First-principles data

| Crystal | Case | Theory | Remark | Log10 of the uptake rate on Ru(0001) over that on SiOCH (150 °C) | Log10 of the uptake rate on Ru(0001) over that on SiOCH (250 °C) | Log10 of the uptake rate on Ru(0001) over that on SiOCH (350 °C) |
|---|---|---|---|---|---|---|
| bare Ru(0001) versus methylated amorphous SiO2 (a model of SiOCH), with 2.8 Si-CH3 and 1.4 OH per nm² | initial uptake of bis(cyclopentadienyl)ruthenium after the inhibitor (dimethylamino)trimethylsilane (100 Pa; a full layer wherever it stays), precursor at 10 Pa | transition-state theory on r²SCAN+rVV10 (no better than guessing on published processes) | this method missed its lab check on sticking probabilities; first steps on ideal surfaces, not a film's selectivity; one patch of a glass that a learned potential made; the slab may have a lower form; this approach missed its lab check on selectivity; uptake on Ru(0001) may be too high | 30.0 | 24.1 | 20.1 |